Simulation summary

formula & system & theory & remark & O 1s XPS binding energy shift (initial-state approximation) referenced to the mean of all O sites in the defect-free film [eV] & initial-state O 1s core-level binding energy shift relative to the same atom in the defect-free structure [eV] \\
\hline
amorphous InGaZnO₄ & O atom (bonded to 1 In, 1 Ga and 1 Zn; 1.74 Å from the defect) at interstitial H (charge +1; as a hydroxyl; nearest metals Ga at 2.4 Å, Zn at 2.5 Å, In at 2.7 Å, Ga at 2.8 Å and In at 3.1 Å) & r2SCAN & not checked against measurements; a learned potential made the glass; without the cell's charged background, about 0.2 eV higher per unit of positive charge; with the core hole its sign may differ & 0.15 & 0.37 \\